DFT results

* a-InGaZnO4 (cooling rate 270 K/ps), In atom (bonded to 5 O; 3.71 Å from the defect) at an O vacancy (charge 0; the missing O was bonded to 2 In and 2 Zn; nearest metals In at 1.4 Å, Zn at 2.0 Å, Zn at 2.0 Å, Zn at 3.3 Å and Ga at 3.3 Å): r²SCAN (remark: not checked against measurements; a learned potential made the glass; the structure isn't a minimum in HSE06; includes a lasting rearrangement of the glass; with the core hole its sign may differ) initial-state indium 1s core-electron binding energy minus its mean value in the film without defects 0.17 eV, ΔEB(In 1s, initial state) with respect to the same site in the defect-free cell 0.11 eV